Computed values

When Rb incorporated on the Cs sublattice in Cs2PdI2Cl4 in I4/mmm, no. 139 (1 of 8 replaced) is calculated with GGA-PBEsol, the energy of substitution is 0.23 eV. When a slab cut parallel to the (11-20) plane of YbZnSn (about 9 Å thick, with lead in place of the outermost tin) is calculated with GGA-PBEsol (remark: doubtful), the density of electronic states g(E) within roughly 0.2 eV on either side of the Fermi level is 2.210 states/eV per atom. We ran DFT-LDA on the (101) surface of Ag2CdI4 in I-42m (5.7 Å film) and found that its calculated E_gap is 2.49 eV. When an ultrathin sheet of UNI in P4/nmm, no. 129 (2-layer slab) is calculated with r2SCAN+D3(BJ) (remark: doubtful), the workfunction is 4.43 eV. We ran MACE-MPA-0 (machine-learned potential) on PdAgS4 in P2/c (remark: doubtful: it relaxed to a cell whose proportions differ from the given one's by over 8%) and found that its mean atomic volume is 21.0 Å3/atom. In the lab, undoped MnSe (NaCl type, Fm-3m) shows a band gap of 2.5 eV. When Fe incorporated on the Mn sublattice in MnSe in I-4m2, no. 119 (1 of 16 replaced) is calculated with GGA-PBEsol, the calculated largest spacing between adjacent energy levels near the Fermi level is 0.550 eV and the calculated E_gap (HOMO-LUMO) is 0.050 eV. We ran HSE06 hybrid DFT on Rb2OsO2F4 in C2/m (remark: doubtful) and found that its calculated largest spacing between adjacent energy levels near the Fermi level is 3.192 eV. When LaCu2SnSb(110) surface in P4/nmm, no. 129 (film thickness 6.6 Å) is calculated with HSE06 hybrid DFT, the calculated E_gap is 0.00 eV. We ran r2SCAN+rVV10 on HfTiNiSi2 in I-4m2, no. 119 and found that its mean atomic volume is 15.1 Å3/atom. When ordered Hg2NI0.5Cl0.5 in P63/mmc, no. 194 is calculated with GLLB-SC, the calculated E_gap is 1.67 eV. When a neutral F monovacancy (site 2 of 3) in a sheet of MgV2O2F8 (cell size N_atoms = 26) is calculated with LDA+U (remark: doubtful), the E_vac − E_CBM is 6.97 eV. When In6ReSe7 in P1, no. 1 (long dopant–dopant distance) is calculated with r2SCAN+rVV10, the calculated largest spacing between adjacent energy levels near the Fermi level is 0.360 eV and the calculated E_gap (HOMO-LUMO) is 0.360 eV.